When orthorhombic VSTe [I212121] is calculated with MACE-MPA-0 (machine-learned potential), the lowest optical phonon frequency at Γ (imaginary shown as negative) is 38.94 1/cm.
We ran rVV10 on C18H8O4 [P21/c] and found that its ΔEf is -0.2 eV atom⁻¹.
We ran DFT (PBEsol) on tetragonal Cr8Al [I4/mmm] (+1% uniaxial strain parallel to [001]) and found that its calculated Eg is 0.0 eV.
We ran DFT (PBEsol) on tetragonal RuGe2 [P4/mmm] and found that its single-crystal elastic constant C13 is 77.53 GPa, its single-crystal elastic constant C33 is 326.9 GPa, its single-crystal elastic constant C44 is 52.84 GPa, its Poisson's ratio (Hill) is 0.290, its longitudinal wave speed cL in a polycrystal is 5.340 km s⁻¹ and its polycrystalline transverse sound velocity is 2.905 km s⁻¹.
We ran rev-vdW-DF2 on monoclinic ordered NbReS3.5Te0.5 [Pm] and found that its calculated Eg^dir is 1.092 eV.
We ran rev-vdW-DF2 on Mo3WTe8 [Imm2] (+0.75% biaxial strain in the (010) plane) and found that its average volume per atom is 26 Å³ per atom.
We ran r2SCAN meta-GGA on tetragonal TaCo6Cu [P4/mmm] (+1% uniaxial strain parallel to [001]) and found that its net spin moment is 0.9 μB per atom.
We ran DFT (PBEsol) on cubic Yb3InC [Pm-3m] (-1.5% [111] uniaxial strain, lateral dimensions fixed) and found that its D(E) averaged from about 0.2 eV below to about 0.2 eV above EF is 1.499 states/eV per atom, its elastic strain energy is 1.328 meV atom⁻¹ and its uniaxial stress (tension positive) is -1.102 GPa.